DFT results

LAK on r2SCAN geometries predicts that a Ga atom (bonded to 5 O; 3.88 Å from the defect) at interstitial H (charge -1; as H on metal; nearest metals Ga at 1.6 Å, Zn at 1.8 Å, Ga at 2.9 Å, In at 3.0 Å and Ga at 3.2 Å) in amorphous InGaZnO4 (remark: such values missed their lab check; a learned potential made the glass; usually not the lowest form at this charge; the sign means little, as η is near 1) has a C_Q (e²qQ/h) of ⁷¹Ga of 10.2 MHz.